First-principles data

Crystal & Symmetry & Case & Method & Result \\
\hline
Sn3Pb3S2Te4 & Pm & - & PBEsol & mean distance between the Pb site and its first-shell neighbors 3.040 Å \\
tetragonal RhTi & - & +3% strain along the [001] axis, no transverse cell relaxation & PET-MAD-S 1.6 (machine-learned potential) & strain energy per atom 8.902 meV/atom; uniaxial stress σ (positive in tension) 6.564 GPa \\